Calculated properties

1. AgAu in P4/nmm, on the lattice of AgIn: WC DOS within ~0.2 eV of EF 0.316 states/eV per atom